r2SCAN meta-GGA predicts that PtMoTi₂ (space group Fm3̄m, no. 225) has a plasma frequency of 3.30 eV, a rms Fermi velocity of 4.46 ×10⁵ m/s and a resistivity times mean free path of 22.0 ×10⁻¹⁶ Ω m².

r2SCAN+U predicts that LiTl2CeBr6 (space group P21/c) has a magnetisation of 0.035 T.

r2SCAN meta-GGA predicts that PdNi₃TiHf₂As₄ (space group Pm, no. 6) has a volume of 15.9 Å³/atom.

r2SCAN meta-GGA gives Sn₂Zn₂Au₃ (space group C2/m, no. 12) a unscreened plasma energy of free electrons of 6.90 eV, a least unscreened plasma energy over polarisations of 5.84 eV, a lowest plasmon of 12.24 eV, a plasmonic quality −ε1/ε2 at 633 nm of 0.88, a sunlight absorbed by an opaque piece of 24 % and a daylight through a 10 nm film of 21 %.